Simulation summary

PBEsol gives Zr incorporated on the Hf sublattice (site 2 of 4) in ordered Hf0.875Ti0.125C [R-3m] (substituted fraction x = 1/21) a substitution energy E_sub of 0.17 eV. rVV10 gives ordered MoS1.25Se0.5Te0.25 [Pm] a formation energy of -0.76 eV per atom. r2SCAN+D3(BJ)-ATM predicts that ordered GaP0.25Sb0.75 [R3m] has a N(E) within ~0.4 eV of EF of 0.041 states/eV per atom. r2SCAN predicts that Bi1 In3 Sn1 [P21/m] has a volume of 28.6 A^3/atom. HSE06 gives Sn incorporated on the In sublattice (site 1 of 5) in As2 Ga2 In5 P5 [Cm] (substituted fraction x = 1/15) a theoretical widest gap in the density of states around EF of 0.860 eV and a theoretical HOMO-LUMO energy gap ΔEHL of 0.000 eV. PBEsol gives ordered LiAl0.5Ga0.5Se0.5Te1.5 [P1] a volume of 27.8 A^3/atom. v2-sregTM gives In incorporated on the Ag sublattice in Ag1 Cu4 Dy1 [F-43m] (substituted fraction x = 1/4) (remark: doubtful: the cells may be in different spin or electronic states, so their differences needn't come from the stated change) a N(E) within ~0.4 eV of EF of 0.818 states/eV per atom, a spin polarization ratio near the Fermi energy of -45.56 %, a net magnetic moment of the simulation cell (spin only) of 19.78 μ_B and a largest atomic spin magnetic moment of 4.768 μ_B. r2SCAN+rVV10 gives a neutral Sb vacancy in Ag2 Mn1 Sb1 Se4 [Pmn21] (32-atom cell, chemical potentials of the pure elements) (remark: doubtful: it includes the strain energy of another functional's geometry) an E_form of 2.40 eV. EV93 gives As1 Mn1 O1 Zn1 [P4mm] a largest atomic spin magnetic moment of 3.990 μ_B. HISS gives the (001) Sc2 Y3 surface [C2/c] (8.3 Å thick film) a theoretical Eg of 0.00 eV. HSE12 predicts that the (010) surface of Pb3SeTe2 [Pmmn] (6.4 Å film) has a theoretical min. direct gap of 1.826 eV. r2SCAN+D3(BJ) predicts that the (001) Ga3 Sr2 surface [Cmcm] (6.5 Å thick film) has a N(E) within ~0.2 eV of EF of 0.798 states/eV per atom. HSE06 predicts that a neutral Ta vacancy in ordered Ta0.5Nb0.5FeB [Amm2] (supercell size: 30 atoms) has a N(E) within ~0.4 eV of EF of 0.270 states/eV per atom, a spin polarization ratio near the Fermi energy of -17.68 %, a net magnetic moment of the simulation cell (spin only) of 25.06 μ_B and a largest atomic spin magnetic moment of 3.089 μ_B. BEEF-vdW predicts that Mn substituting for Pd in Pd2In3 [P-3m1] (1 in 12) has a net magnetic moment of the simulation cell (spin only) of 3.518 μ_B and a largest atomic spin magnetic moment of 3.482 μ_B. HSE06 predicts that Pd2 Sc1 Ti1 [P4/mmm] has a N(E) within ~0.2 eV of EF of 0.705 states/eV per atom and an average Fermi velocity of 4.393 10⁵ m/s. PBEsol gives Ga incorporated on the Ge sublattice (site 2 of 3) in Ge3 Si7 Sn2 [Pm] (substituted fraction x = 1/6) (remark: doubtful) a substitution energy E_sub of 0.20 eV.